Calculated properties

According to harmonic transition-state theory on rev-vdW-DF2, the reaction Ir(CH2CHCH2)3* → Ir(CH2CHCH2)2(CH2CHCH)* + H* on Ir(111) precovered with 3.7 NH per nm² (1.61 nm² cell) (remark: this method missed its lab check on clean surfaces' barriers; counts from the reactant's rearranged layer; the top may be too high, as its layer is in a higher form than the reactant's; the search may have missed a lower arrangement of the layer; the barrier may be far too high, as the top wasn't joined to the reactant; the barrier may be too low, as DFT didn't follow the whole path; any barrier to entering the layer is left out; no saddle, as the path falls straight to the products; may be too fast, as any rise to the separated fragments isn't counted) has a log10 of the reactive sticking probability at 300 °C, assuming no blocking by the layer of -3.7. At the harmonic transition-state theory on rev-vdW-DF2 level, the elementary step O₃* → O₂* + O* on O-covered Ru(101̄5) with 8.9 preadsorbed O atoms per nm² (1.35 nm² cell) (remark: this method missed its lab check on clean surfaces' barriers; the layer rearranges into a higher form than its reference, and a lower one may exist; the search may have missed a lower arrangement of the layer; the barrier may be far too high, as the top wasn't joined to the reactant; any barrier to entering the layer is left out; no saddle, as the path falls straight to the products) shows a log10 of the reactive sticking probability at 300 °C, assuming no blocking by the layer of 0.0.